{"compound": "intermetallic Pt2Cu", "space_group": "Cmcm", "system": "(001) face, 9.7 Å thick film", "method": "r²SCAN", "mean distance to the nearest neighbour [Å]": 2.659, "distance between the film's outermost nuclei [Å]": 7.683, "shortest distance between two atoms [Å]": 2.629}